DFT results

1. conversion of the ring species cyclo[CH2CH2CH2CH2CH2]* to cyclo[CH2CH2CH2CH2CH]* with release of H* onto Al/Ru-terminated RuAl(110): RPBE//rev-vdW-DF2 apparent activation energy relative to the gas-phase reactant 1.07 eV
2. rutile TiO2/GeO2 (101) superlattice, layers alternately 1 and 3 cation planes thick, unstressed cell, SG P21/c: GGA-PBEsol (remark: not checked against measurements) softest optical mode frequency at Γ (48 atoms per cell, LO-TO splitting not included) 39 1/cm, maximum zone-center optical frequency ω_max for the 48-atom cell excluding LO-TO splitting 804 1/cm